Within GGA-PBEsol, titanium-site vanadium in TiNbSi2As2 (P4mm) (sublattice concentration 1/4) is found to have a density of states within about 0.4 eV of the Fermi energy of 0.293 states/eV per atom.